DFT results

Within r2SCAN, a Ga atom occupying a Pt lattice site in PtAl2 (Fm-3m, no. 225) (remark: not checked against measurements) is found to have a solution energy (against bulk Ga and bulk Pt) of 2.29 eV. A C atom (bonded to 2 C and F; one of 2 alike) of intact adsorbed hexafluorobutadiene on F-terminated m-HfO2(-111) (18.3 F nm⁻²) (at a coverage of 0.76/nm²) was studied in r2SCAN ΔSCF on r2SCAN+rVV10 geometries (remark: its lab check passed, but had no case like this; the surface is metastable, as it has a lower form), where its core-level C 1s binding energy (from the vacuum level of the adsorbate-free surface, calibrated to one measured line) equals 293.61 eV. the reaction NiCp(NO)* → Ni(NO)* + (Cp)* on Al-terminated Ni2Al3(10-11) was studied in RPBE//rev-vdW-DF2 (remark: this method puts whole depositions too far uphill; a ligand is bound by another atom than usual), where its reaction energy (each species adsorbed separately) equals -0.36 eV. Within RPBE//rev-vdW-DF2, atomic H adsorbed on Ru(10-15) precovered with 2.2 tmm per nm² (1.35 nm² cell, tmm: trimethylenemethane) (remark: the same calculation in rev-vdW-DF2 missed its lab check on clean surfaces; the layer rearranges into a lower form than its reference; the layer has a lower arrangement that the search missed; the search may have missed a lower arrangement of the layer) is found to have a formation energy (against H2(g)) of -0.52 eV and a change in adsorption energy from the clean surface (positive if weaker) of 0.01 eV. atomically adsorbed nitrogen on bare β-Si3N4(10-10) (surface coverage 0.76 /nm²) was studied in ωB97M-V//r2SCAN+rVV10 (remark: not checked against measurements; a bond of the surface opens), where its adsorption energy (negative if bound) equals -3.26 eV and its adsorption energy (against half a free N2 molecule) equals 1.75 eV. an Nb atom occupying an Ta site in amorphous TaC (site-averaged) was studied in r2SCAN (remark: not checked against measurements; a learned potential made the glass), where its substitution energy (against bulk Nb and bulk Ta) equals -0.07 eV. wurtzite Zn0.67Mg0.33O with La on 4.17% of the cation sites and compensating vacancies on 2.08% of the cation sites (stress-free, one quasi-random Zn29Mg16La2O48 cell) was studied in r2SCAN+rVV10, where its density equals 4.826 g/cm³, its effective polar phonon frequency (perpendicular to c) equals 411 cm-1 and its effective polar phonon frequency (along c) equals 350 cm-1. Within LC-ωPBE-D3(BJ)/SMD//B3LYP-D4 with no outer waters and a literature proton hydration energy, the aqueous half-reaction [Cu(CH5N)(H2O)5]²⁺ + e⁻ ⇌ [Cu(CH5N)(H2O)3]⁺ + 2 H2O (ligand, in any protonation state: methylamine) (remark: the same calculation in ωB97M-V/SMD missed its lab check; the method's mean absolute error on like measurements is 0.44 V) is found to have a standard reduction potential vs SHE of 0.70 V. the homogeneous gas reaction in which InH2F and SiH4 swap ligands to yield InH3 and SiH3F was studied in PBE0-D3(BJ)//ωB97X-D3(BJ) (remark: not checked against measurements), where its reaction enthalpy at 298 K equals -43.5 kJ/mol. A Zn atom occupying a vanadium lattice site in V2AlC (P6_3/mmc, no. 194) was studied in PBEsol on r2SCAN geometries (remark: not checked against measurements), where its solution energy (against bulk Zn and bulk V) equals 2.78 eV. The band of the antisymmetric deformation of CH3 bonded to Al (mixed with the antisymmetric deformation of CH3 bonded to Si; 2 modes per cell) at the reacting site after the step SiMe3* → SiMe2* + Me* (earlier: SiMe3(NMe2) dissociates at its bond to NMe2) on clean Al(111) (1.1 nm² surface cell) was studied in r2SCAN+rVV10 (remark: the product may have lower forms), where its share of the named motion in the band equals 67 %. TaAl3 (I4/mmm, no. 139) (D0₂₂, [001] uniaxial compression, all other stress components zero) was studied in r2SCAN, where its lowest phonon frequency (over a small supercell's wavevectors without the translations, negative if imaginary, at 12% compressive strain) equals 2.97 THz.